- Ir₃Si₂ (space group P3̄m1), Sᵢ center: DFT (r2SCAN) (remark: with one Si atom pushed out of its site, sensitive to the k-mesh, with the framework broken) binding energy for single-S insertion -3.28 eV
- zinc-blende CdS (space group F-43m), interstitial S: DFT (r2SCAN) binding energy for single-S insertion -1.56 eV, lattice volume expansion due to a single sulfur interstitial 23.2 Å^3, change in total magnetization of the cell upon insertion of one S atom 0.00 Bohr magnetons
- Al₇C₃N₃ (space group P6₃mc), Sᵢ center: DFT (r2SCAN) (remark: with one N atom pushed out of its site, with the framework broken) binding energy for single-S insertion -2.82 eV
- ZrTi₅N₄ (space group C2/m), Sᵢ center: DFT (r2SCAN) binding energy for single-S insertion 1.46 eV, lattice volume expansion due to a single sulfur interstitial 12.1 Å^3, change in total magnetization of the cell upon insertion of one S atom 0.00 Bohr magnetons